Computed values

| crystal | system | method | remark | E_FS^seg, bulk RuAl substitutional site to RuAl fracture surface (negative if bound) [eV] |
|---|---|---|---|---|
| Mg on the Ru site at the coincidence interface between RuAl(110) and Ti-terminated TiN(111) | one impurity atom per 1.64 nm², near-coincidence match of 13:21 surface cells, in-plane rotation 11.3°, misfit accommodated by straining TiN 1.7% and -1.2% | r²SCAN | not checked against measurements; an idealized interface, with no sites tried inside the TiN; the conductor would break within itself first | -1.53 |